Calculated properties

We ran DFT (PBE) on TaIr in P4/mmm and found that its magnetic moment is 0.00 μ_B/atom.

We ran r2SCAN meta-GGA on InMnNi4 in P4/mmm and found that its mean atomic volume is 12.4 Å3/atom.

When Hf2Ti3Si3 in P63/mcm is calculated with r2SCAN meta-GGA, the magnetic moment is 0.00 μ_B/atom.

We ran HSE06 hybrid DFT on As2Li4Sr in R-3m and found that its calculated Eg (direct) is 2.12 eV.

We ran r2SCAN+rVV10 on IO6PbRb in P6322 and found that its mass density is 5.42 g cm⁻³, its decomposition energy (negative if stable) is 47 meV atom⁻¹ and its cohesive energy per atom is 3.39 eV/atom.

We ran r2SCAN+rVV10 on CuLiS in Ibam and found that its magnetic moment is 0.00 μ_B/atom.

When Na3Tl2Pb2F9 in C2/m is calculated with HSE06 hybrid DFT, the calculated E_gap is 4.22 eV.

When RbCuF4 in Cmcm is calculated with r2SCAN meta-GGA, the mass density is 3.98 g cm⁻³, the decomposition energy (negative if stable) is 16 meV atom⁻¹ and the cohesive energy per atom is 3.55 eV/atom.